Formula	Symmetry	Case	Method	Remark	Activation energy of diffusion at a fixed vacancy concentration [eV]
nickel silicide NiSi2	Fm-3m	vacancy-mediated titanium diffusion, on Ni's site, paired with a vacancy of Ni	RPBE on r²SCAN geometries	the same calculation in r2SCAN missed its lab check; an upper bound	1.15
intermetallic RuTi	Pm-3m	vacancy-mediated iron diffusion, on Ru's site, paired with a vacancy of Ru	optB86b-vdW on r²SCAN geometries	the same calculation in r2SCAN missed its lab check; an upper bound	4.02
intermetallic RuAl	Pm-3m	vacancy-mediated silicon diffusion, starting from Si on Ru's site and a vacancy of Ru, whose lowest pair has Si moved to Al's site	optB86b-vdW on r²SCAN geometries	the same calculation in r2SCAN missed its lab check	0.94
TaN	P-6m2	Sn migration by the vacancy mechanism, on N's site, paired with a vacancy of N	optB86b-vdW on r²SCAN geometries	the same calculation in r2SCAN missed its lab check; may not be converged with the cell's size; a structure wasn't relaxed in its final electronic state	3.69
niobium boride NbB2	P6/mmm	vacancy-mediated lithium diffusion, on Nb's site, paired with a vacancy of Nb	PBEsol on r²SCAN geometries	the same calculation in r2SCAN missed its lab check	6.15
intermetallic ScAl	Pm-3m	vacancy-mediated rhenium diffusion, on Al's site, paired with a vacancy of Al	r²SCAN	this method missed its lab check	3.12
niobium silicide NbSi2	P6_222	vacancy-mediated potassium diffusion, on Si's site, paired with a vacancy of Si	optB86b-vdW on r²SCAN geometries	the same calculation in r2SCAN missed its lab check	0.29
zirconium carbide ZrC	Fm-3m	vacancy-mediated yttrium diffusion, on Zr's site, paired with a vacancy of Zr	optB86b-vdW on r²SCAN geometries	the same calculation in r2SCAN missed its lab check; a lower path may be missing	4.25
Ni2Si	Pnma	Ir migration by the vacancy mechanism, on Ni's site, paired with a vacancy of Ni, axes b < a < c	optB86b-vdW on r²SCAN geometries	the same calculation in r2SCAN missed its lab check	1.22
intermetallic IrAl	Pm-3m	vacancy-mediated iron diffusion, on Al's site, paired with a vacancy of Al	optB86b-vdW on r²SCAN geometries	the same calculation in r2SCAN missed its lab check	2.71
titanium nitride Ti2N	P4_2/mnm	vacancy-mediated indium diffusion, on Ti's site, paired with a vacancy of Ti	PBEsol on r²SCAN geometries	the same calculation in r2SCAN missed its lab check	1.35
vanadium nitride V2N	P-31m	vacancy-mediated indium diffusion, on V's site, paired with a vacancy of V	PBEsol on r²SCAN geometries	the same calculation in r2SCAN missed its lab check	2.34
Mo3Al	Pm-3n	Ti migration by the vacancy mechanism, on Mo's site, paired with a vacancy of Mo	r²SCAN	this method missed its lab check; an upper bound	3.45
Nb4N3	I4/mmm	Ti migration by the vacancy mechanism, on Nb's site, paired with a vacancy of Nb	r²SCAN	this method missed its lab check	3.54
ZrN	Fm-3m	Ge migration by the vacancy mechanism, on N's site, paired with a vacancy of N	r²SCAN	this method missed its lab check	3.25
tantalum aluminum carbide Ta2AlC	P6_3/mmc	vacancy-mediated iridium diffusion, on Al's site, paired with a vacancy of Al	RPBE on r²SCAN geometries	the same calculation in r2SCAN missed its lab check	0.85
vanadium aluminum carbide V2AlC	P6_3/mmc	vacancy-mediated titanium diffusion, on Al's site, paired with a vacancy of Al	r²SCAN	this method missed its lab check	1.11
intermetallic OsAl	Pm-3m	vacancy-mediated silver diffusion, on Al's site, paired with a vacancy of Al	PBEsol on r²SCAN geometries	the same calculation in r2SCAN missed its lab check; an upper bound	2.62
titanium silicide TiSi	Pnma	vacancy-mediated palladium diffusion, on Ti's site, paired with a vacancy of Ti, axes b < c < a	r²SCAN	this method missed its lab check	2.81
tantalum boride TaB2	P6/mmm	vacancy-mediated sodium diffusion, on Ta's site, paired with a vacancy of Ta	r²SCAN	this method missed its lab check; the ideal crystal is unstable in this method; a structure wasn't relaxed in its final electronic state	6.66
hafnium carbide HfC	Fm-3m	vacancy-mediated rhenium diffusion, on Hf's site, paired with a vacancy of Hf	PBEsol on r²SCAN geometries	the same calculation in r2SCAN missed its lab check; a lower path may be missing	4.23
palladium silicide Pd2Si	P-62m	vacancy-mediated beryllium diffusion, on Pd's site, paired with a vacancy of Pd	RPBE on r²SCAN geometries	the same calculation in r2SCAN missed its lab check; the whole cell distorts, so it may depend on the cell's size	0.76
titanium boride TiB2	P6/mmm	vacancy-mediated rhenium diffusion, on Ti's site, paired with a vacancy of Ti	RPBE on r²SCAN geometries	the same calculation in r2SCAN missed its lab check; may not be converged with the cell's size	5.97
WC	P-6m2	Sb migration by the vacancy mechanism, on C's site, paired with a vacancy of C	r²SCAN	this method missed its lab check	3.90